{"formula": "Ba5GeSi2", "sg": "I4/mcm", "xc": "r²SCAN", "electric field gradient V_zz at Ge [×10²¹ V/m²]": 1.55, "Ge-site field-gradient asymmetry parameter": 0.00, "modulus of the germanium nuclear quadrupole coupling e²Qq/h [MHz]": 7.37, "highest Ge NQR frequency [MHz]": 1.23, "electric field gradient V_zz at Si [×10²¹ V/m²]": 2.00, "Si-site field-gradient asymmetry parameter": 0.05}
{"formula": "Gd2GeBr2", "sg": "P-3m1", "xc": "r²SCAN+rVV10", "electron effective mass for density of states calculations [m_e]": 1.0, "N_c at 300 K [per cm³]": 2.6e+19, "energy separation to the next conduction band of the same spin [eV]": 0.00, "hole mass [m_e]": 1.5, "density of states effective mass of holes [m_e]": 2.5, "effective density of states in the valence band at 300 K [per cm³]": 9.8e+19}
{"formula": "Fe-Ni-Al compound Fe2Ni4Al27", "sg": "P1", "xc": "r²SCAN", "avg. Bader charge (Fe) [e]": -5.35, "avg. Bader charge (Ni) [e]": -4.34, "avg. Bader charge (Al) [e]": 1.04}
{"formula": "Hf8C2O", "sg": "C2/m", "xc": "r²SCAN", "imaginary part of the interband dielectric function at 0.5 eV": 63, "imaginary part of the interband dielectric function at 0.75 eV": 43, "imaginary part of the interband dielectric function at 1 eV": 29, "imaginary part of the interband dielectric function at 1.25 eV": 22, "imaginary part of the interband dielectric function at 1.5 eV": 18, "imaginary part of the interband dielectric function at 2 eV": 15}
{"formula": "C10H16O3", "sg": "P21", "xc": "r²SCAN+rVV10", "ΔE_hull [meV/atom]": 114, "atomisation energy per atom [eV/atom]": 4.57, "density [g/cc]": 1.27}
{"formula": "C17H18O4", "sg": "Cc", "xc": "HSE06", "theoretical min. direct gap [eV]": 3.38, "theoretical SOC-corrected band gap [eV]": 3.38}
{"formula": "Sr-La-Ga compound Sr2LaGa4", "sg": "Immm", "xc": "r²SCAN", "formation energy from the elements [eV/atom]": -0.62}
{"formula": "LiYbAs (lithium ytterbium arsenide)", "sg": "Pnma", "xc": "r²SCAN", "electric field gradient V_zz at Li [×10²¹ V/m²]": 0.04, "electric field gradient V_zz at As [×10²¹ V/m²]": 4.94, "As-site field-gradient asymmetry parameter": 0.06, "modulus of the arsenic nuclear quadrupole coupling e²Qq/h [MHz]": 37.2, "highest As NQR frequency [MHz]": 18.6}
{"formula": "argyrodite Cu8SiSe6", "sg": "Pmn21", "xc": "r²SCAN", "b-axis hole mass m_h,b [m_e]": 0.51, "hole effective mass along the c axis [m_e]": 1.4, "a-axis hole mass m_h,a [m_e]": 3.3}
{"formula": "Ca-Pt-In-Ga compound Ca2Pt2In3Ga", "sg": "Cm", "xc": "r²SCAN", "(ρλ)_max (worst transport axis) [×10⁻¹⁶ Ω m²]": 21.2}
{"formula": "Ti10Ge6C", "sg": "P-31m", "xc": "r²SCAN", "electric field gradient V_zz at Ge [×10²¹ V/m²]": 9.20, "Ge-site field-gradient asymmetry parameter": 0.84, "modulus of the germanium nuclear quadrupole coupling e²Qq/h [MHz]": 43.6, "highest Ge NQR frequency [MHz]": 6.83, "electric field gradient V_zz at C [×10²¹ V/m²]": -0.31, "C-site field-gradient asymmetry parameter": 0.00}
{"formula": "La-Ag-Ga compound La3Ag3Ga8", "sg": "Immm", "xc": "r²SCAN", "plasma frequency [eV]": 2.75, "v_F,rms [×10⁵ m/s]": 5.03, "ρλ [×10⁻¹⁶ Ω m²]": 36.2, "smallest intraband plasma frequency [eV]": 2.16, "maximum plasma energy ħω_p [eV]": 3.01, "electrical resistivity times electron mean free path (ρ·λ) for transport along the best axis [×10⁻¹⁶ Ω m²]": 30.2}
{"formula": "BaV2O6 (barium metavanadate)", "sg": "C222", "xc": "HSE06", "theoretical bandgap energy [eV]": 4.35}
{"formula": "Sr-Mg-Pd compound Sr2Mg3Pd2", "sg": "C2/m", "xc": "r²SCAN", "plasma frequency [eV]": 4.22, "v_F,rms [×10⁵ m/s]": 5.72, "ρλ [×10⁻¹⁶ Ω m²]": 17.0, "smallest intraband plasma frequency [eV]": 3.87, "maximum plasma energy ħω_p [eV]": 4.40, "electrical resistivity times electron mean free path (ρ·λ) for transport along the best axis [×10⁻¹⁶ Ω m²]": 15.5}
{"formula": "C16H10S2", "sg": "P-1", "xc": "r²SCAN+rVV10", "second-order elastic constant C44 [GPa]": 5.1, "second-order elastic constant C55 [GPa]": 10.0, "second-order elastic constant C66 [GPa]": 2.8, "second-order elastic constant C14 [GPa]": -0.9, "second-order elastic constant C15 [GPa]": 2.8, "second-order elastic constant C16 [GPa]": 0.1}
{"formula": "MgV3O7 (magnesium vanadium oxide)", "sg": "Pnma", "xc": "r²SCAN+U shifted to the HSE06 gap", "direct absorption onset at α = 1 μm⁻¹ [eV]": 3.84, "theoretical onset–gap separation (E_onset − E_gap) [eV]": 0.00, "direct absorption onset at α = 10 μm⁻¹ [eV]": 4.42, "linear absorption coefficient (direct transitions, 589 nm) [per μm]": 0.00, "theoretical maximum power conversion efficiency of a 0.5 μm thick solar cell from direct absorption [%]": 0.2}
{"formula": "LaNiSi2 (lanthanum nickel silicide)", "sg": "Cmmm", "xc": "r²SCAN", "avg. Bader charge (La) [e]": 1.46, "avg. Bader charge (Ni) [e]": -0.53, "avg. Bader charge (Si) [e]": -0.47}
{"formula": "Cu2AgSiS4", "sg": "I-42m", "xc": "r²SCAN", "bulk modulus K [GPa]": 79}
{"formula": "Zr-Pd compound Zr2Pd3", "sg": "I4/mmm", "xc": "r²SCAN", "bulk modulus K [GPa]": 157}
{"formula": "BaCaS2 (barium calcium sulfide)", "sg": "P63/mmc", "xc": "r²SCAN+rVV10 shifted to the HSE06 gap", "direct absorption onset at α = 1 μm⁻¹ [eV]": 3.65, "theoretical onset–gap separation (E_onset − E_gap) [eV]": 0.67, "direct absorption onset at α = 10 μm⁻¹ [eV]": 3.81, "linear absorption coefficient (direct transitions, 589 nm) [per μm]": 0.00, "theoretical maximum power conversion efficiency of a 0.5 μm thick solar cell from direct absorption [%]": 0.6}
{"formula": "Cs2TlVF6", "sg": "R-3m", "xc": "r²SCAN+U", "second-order elastic constant C11 [GPa]": 60.1, "second-order elastic constant C12 [GPa]": 28.4, "second-order elastic constant C13 [GPa]": 33.7, "second-order elastic constant C33 [GPa]": 53.7, "second-order elastic constant C44 [GPa]": 20.2, "second-order elastic constant C14 [GPa]": -7.2}
{"formula": "Ba3InAs3", "sg": "Cmce", "xc": "r²SCAN+rVV10 shifted to the HSE06 gap", "refractive index in the long-wavelength limit": 2.96, "clamped-ion dielectric permittivity ε(∞)": 8.75, "real part of the complex refractive index at 589 nm": 3.56, "long-wavelength refractive-index anisotropy": 0.100, "birefringence at 589 nm": 0.119, "direct absorption onset at α = 1 μm⁻¹ [eV]": 1.29}
{"formula": "Zn3(BO3)2 (trizinc diborate)", "sg": "P-1", "xc": "r²SCAN", "second-order elastic constant C11 [GPa]": 90.1, "second-order elastic constant C12 [GPa]": 74.1, "second-order elastic constant C13 [GPa]": 65.0, "second-order elastic constant C22 [GPa]": 159, "second-order elastic constant C23 [GPa]": 96.9, "second-order elastic constant C33 [GPa]": 210}
{"formula": "YMnPaO6 (yttrium manganese protactinium oxide)", "sg": "P312", "xc": "r²SCAN+U", "net magnetic moment μ [μB per atom]": 0.00}